Simulation summary

Formula; Space group; System; Functional; Result
Cs2Cu4TiMoTe4Se4; C2, #5; -; DFT-HSE06; computed band gap 1.10 eV
(101) Hf6MnOs5 surface; Immm, #71; treated as non-magnetic; DFT-r2SCAN; work function 3.96 eV
cobaltic oxide (Co2O3); C2/c, #15; -; r2SCAN+U+rVV10; barrier to sliding 0.14 meV/Å²
BaAu3Ga4; P4/mmm; (211) surface; DFT-r2SCAN; work function 3.40 eV